First-principles data

formula & space group & method & remark & calculated band gap [eV] \\
\hline
orthorhombic Ag1 F8 Li2 Si1 & Cmmm, #65 & r2SCAN meta-GGA & - & 1.30 \\
monoclinic F6 Rb3 V1 & C2/m, #12 & HSE06 hybrid DFT & - & 3.71 \\
Cs2RhCl6 & Fm-3m & r2SCAN+rVV10 & - & 0.10 \\
triclinic C28H12F4N4O2S2 & P-1, #2 & r2SCAN+rVV10 & - & 0.38 \\
monoclinic In1 Na1 S1 Te1 & Cc, #9 & HSE06 hybrid DFT & - & 2.44 \\
orthorhombic Cl1 Cs3 O1 & Pnma, #62 & r2SCAN+rVV10 & - & 2.32 \\
orthorhombic As1 Li1 Ni1 O4 & Imma, #74 & HSE06 hybrid DFT & - & 4.61 \\
rhombohedral Ce6 O12 W1 & R-3, #148 & HSE06 hybrid DFT & - & 0.80 \\
KBeAmF6 & P21/m & HSE06 hybrid DFT & - & 3.83 \\
trigonal Ba1 Br8 Mg1 Zn2 & P-3, #147 & HSE06 hybrid DFT & - & 4.86 \\
trigonal As2 Cs3 Er1 O8 & P-3m1, #164 & HSE06 hybrid DFT & 4f levels left out & 5.88 \\
monoclinic ordered K1.5Li0.5PuO3 & C2/m, #12 & HSE06 hybrid DFT & - & 2.96 \\
rhombohedral Ba4 Lu1 O12 Re2 & R-3m, #166 & HSE06 hybrid DFT & - & 0.20 \\
rhombohedral K3 Li1 Pa3 Se8 & R-3m, #166 & r2SCAN+rVV10 & - & 0.60 \\
orthorhombic Li1 O8 Pu2 Tl1 & Cmmm, #65 & HSE06 hybrid DFT & - & 2.39 \\
tetragonal As2 Fe1 In1 O8 & I-4m2, #119 & HSE06 hybrid DFT & - & 3.90 \\